Q: What does HSE give for C₁₂H₁₆Cl₂O₃S [P1̄]?
A: The computed Eg (direct) is 5.12 eV and the computed fundamental gap including spin–orbit effects is 5.04 eV.